Computed values

Within the study of a defect in HSE06 (on r2SCAN+rVV10's structures), the point defect Ba(Cs) in ordered CsI₀.₅Br₀.₅ (space group P4/mmm, no. 123) is found to have a distance of the deepest charge transition level from the closer band edge, calculated with HSE06 of 0.36 eV and a HSE06 donor level below the CBM of 0.36 eV.